First-principles data

antiperovskite Ca₃SnO (space group Pm3̄m), -1.5% biaxial strain in the (110) plane
functional: OFR2
energy relative to the unstrained cell: 5.289 meV/atom
mean in-plane stress, positive in tension: -2.340 GPa

MgCuAgZn₆ (space group Cm), -0.75% biaxial strain in the (010) plane
functional: SevenNet-l3i5 (machine-learned potential)
energy relative to the unstrained cell: 0.328 meV/atom
mean in-plane stress, positive in tension: -0.472 GPa

Hf₄ZrS₁₀ (space group C2/m), +4.5% shear strain between [010] and [001]
functional: PET-OMat-S+D3(BJ) (machine-learned potential)
energy relative to the unstrained cell: 6.745 meV/atom
shear stress: 2.251 GPa

AcLaTl2Te3Se (space group C2/m), -0.5% biaxial strain in the (001) plane
functional: PET-OMat-S (machine-learned potential)
energy relative to the unstrained cell: 0.255 meV/atom
mean in-plane stress, positive in tension: -0.222 GPa

Al₅As₂Sb₃ (space group R3̄m), -1% uniaxial strain along [0001]
functional: PET-OMat-S (machine-learned potential)
energy relative to the unstrained cell: 0.548 meV/atom
uniaxial stress, positive in tension: -0.941 GPa

Nb₂O₅ (space group C2/m), +3% shear strain between [001] and [010]
functional: DFT (r2SCAN)
energy relative to the unstrained cell: 0.957 meV/atom
shear stress: 0.595 GPa

BaAg₂GeSe₃S (space group Cm), -1.5% biaxial strain in the (010) plane
functional: DFT (r2SCAN)
energy relative to the unstrained cell: 2.834 meV/atom
mean in-plane stress, positive in tension: -1.125 GPa

Ti₂CoPt₂CuAl₂ (space group P4̄m2), +3% shear strain between [001] and [100]
functional: PET-OMat-S (machine-learned potential)
remark: not the ground state
energy relative to the unstrained cell: 3.310 meV/atom
shear stress: 2.486 GPa

ZrNb₂Ti₃Ge₂Si (space group Amm2), +2.4% biaxial strain in the (010) plane
functional: PET-OMat-S (machine-learned potential)
energy relative to the unstrained cell: 14.87 meV/atom
mean in-plane stress, positive in tension: 5.568 GPa

Ba₄AsS₃ (space group Pm3̄m), +3.6% biaxial strain in the (111) plane
functional: PET-MAD-S 1.6 (machine-learned potential)
energy relative to the unstrained cell: 19.28 meV/atom
mean in-plane stress, positive in tension: 2.396 GPa

Cu2CdGeTe4 (space group I-42m), -1.2% biaxial strain in the (001) plane
functional: PET-OMAD-S (machine-learned potential)
energy relative to the unstrained cell: 1.354 meV/atom
mean in-plane stress, positive in tension: -0.651 GPa

AgAlS₂ (space group P3m1), +1.5% shear strain between [1-100] and [0001]
functional: DFT (PBEsol)
energy relative to the unstrained cell: 0.305 meV/atom
shear stress: 0.368 GPa

MgZn₃Hg₂Te₆ (space group C2), +1.6% biaxial strain in the (001) plane, other dimensions held
functional: PET-OMAD-S (machine-learned potential)
energy relative to the unstrained cell: 4.375 meV/atom
mean in-plane stress, positive in tension: 1.371 GPa

CoCu₆Al₇ (space group P2/m), +0.75% biaxial strain in the (001) plane
functional: DFT (r2SCAN)
energy relative to the unstrained cell: 0.621 meV/atom
mean in-plane stress, positive in tension: 1.026 GPa

NdAlSi₂ (space group P3̄m1), +1.6% biaxial strain in the (0001) plane
functional: MACE-MPA-0 (machine-learned potential)
energy relative to the unstrained cell: 4.492 meV/atom
mean in-plane stress, positive in tension: 2.134 GPa

TiNi₅ (space group Cmmm), +0.75% biaxial strain in the (001) plane
functional: MEAM (force field)
energy relative to the unstrained cell: 1.159 meV/atom
mean in-plane stress, positive in tension: 2.104 GPa

orthorhombic tridymite (SiO₂) (space group C222₁), +2.4% biaxial strain in the (010) plane
functional: MACE-MPA-0 (machine-learned potential)
energy relative to the unstrained cell: 2.895 meV/atom
mean in-plane stress, positive in tension: 1.024 GPa

Hf2Ge (space group I4/mcm), +1.5% uniaxial strain along [001]
functional: DFT (PBEsol)
energy relative to the unstrained cell: 3.041 meV/atom
uniaxial stress, positive in tension: 3.438 GPa

Cs₂CoSeSF (space group Cm), +2% uniaxial strain along [11-20], other dimensions held
functional: PET-OMat-S+D3(BJ) (machine-learned potential)
energy relative to the unstrained cell: 2.208 meV/atom
uniaxial stress, positive in tension: 1.523 GPa

Mn3Ge (space group Pm-3m), +3% shear strain between [001] and [110]
functional: DFT (r2SCAN)
remark: doubtful
energy relative to the unstrained cell: 4.324 meV/atom
shear stress: 3.164 GPa

Fe4Ir (space group I4/m), +2.4% biaxial strain in the (100) plane, other dimensions held
functional: DFT (PBEsol)
remark: doubtful
energy relative to the unstrained cell: 18.22 meV/atom

Al₂InAs₃ (space group Cmc2₁), -0.75% uniaxial strain along [001]
functional: DFT (PBEsol)
energy relative to the unstrained cell: 0.556 meV/atom
uniaxial stress, positive in tension: -0.907 GPa

BaPb₂Te₃ (space group P3̄m1), +0.5% biaxial strain in the (0001) plane
functional: MACE-MPA-0 (machine-learned potential)
energy relative to the unstrained cell: 0.298 meV/atom
mean in-plane stress, positive in tension: 0.259 GPa

double perovskite LiLa₂NbO₆, +0.5% uniaxial strain along [001]
functional: PET-MAD-S 1.6+D3(BJ) (machine-learned potential)
energy relative to the unstrained cell: 0.143 meV/atom
uniaxial stress, positive in tension: 0.739 GPa

CuAgCdGeSe2Te2 (space group P1), +1% uniaxial strain along [010]
functional: DFT (r2SCAN)
energy relative to the unstrained cell: 0.258 meV/atom
uniaxial stress, positive in tension: 0.318 GPa

CuAu-ordered InGaP2 (space group P-4m2), +1.2% biaxial strain in the (001) plane
functional: CHGNet 0.3.0 (machine-learned potential)
energy relative to the unstrained cell: 0.876 meV/atom
mean in-plane stress, positive in tension: 0.499 GPa

Zr₂Si (space group Pnma), +2.4% biaxial strain in the (001) plane
functional: PET-MAD-S 1.6 (machine-learned potential)
energy relative to the unstrained cell: 12.99 meV/atom
mean in-plane stress, positive in tension: 4.311 GPa

NaSn₂As₂ (space group R3̄m), +0.75% uniaxial strain along [1-100]
functional: PET-MAD-S 1.6 (machine-learned potential)
energy relative to the unstrained cell: 0.194 meV/atom
uniaxial stress, positive in tension: 0.334 GPa

Ga2Al3P5 (space group R3m), +2.4% uniaxial strain along [11-20]
functional: PET-MAD-S 1.6 (machine-learned potential)
energy relative to the unstrained cell: 4.469 meV/atom
uniaxial stress, positive in tension: 2.895 GPa

NiAs-type AlAs (space group P63/mmc), +2% uniaxial strain along [0001]
functional: DFT (r2SCAN)
remark: doubtful
energy relative to the unstrained cell: 2.527 meV/atom

laitakarite (Bi₄Se₃) (space group R3̄m), +2% biaxial strain in the (10-10) plane, other dimensions held
functional: CHGNet 0.3.0+D3(BJ) (machine-learned potential)
energy relative to the unstrained cell: 6.116 meV/atom
mean in-plane stress, positive in tension: 1.497 GPa

Cs₂UO₄ (space group Cmmm), +2% uniaxial strain along [100]
functional: PBEsol+U
energy relative to the unstrained cell: 0.593 meV/atom
uniaxial stress, positive in tension: 0.366 GPa